{"formula": "Ca₁₁La₃O₁₄Sm₂", "sg": "P4mm", "case": "compare: mixture", "xc": "RPBE", "remark": "4f levels left out", "V_RPBE [A^3/atom]": 16.61, "RPBE formation energy [eV per atom]": -2.516}
{"formula": "O₄PSb", "sg": "P4/nmm", "xc": "r²SCAN+rVV10", "atomic volume [A^3/atom]": 13.9}